| formula | symmetry | theory | electron band mass [m0] |
|---|---|---|---|
| Al₅P₃Sb₂ | R3m, no. 160 | mBEEF | 0.38 |